Calculated properties

FeZrScSi2 (space group No. 12) / r2SCAN / quadrupole coupling size (Zr) 16.5 MHz / highest NQR line (Zr) 4.52 MHz / field gradient Vzz (Fe) -2.39 ×10²¹ V/m² / field gradient's asymmetry (Fe) 0.81
VZnF6 (space group No. 12) / r²SCAN+U / electron mass (at 17° from the normal to the ab plane) 18 m_e / electron mass (along b) 24 m_e